First-principles data

[HISS] CaMgTi₄O₈ (Amm2, No. 38) (remark: doubtful: the run may have ended in a false, metastable or unconverged electronic or spin state): mixing enthalpy with respect to Cmcm CaTi₂O₄ and Cmcm MgTi₂O₄ = -3.899 meV per atom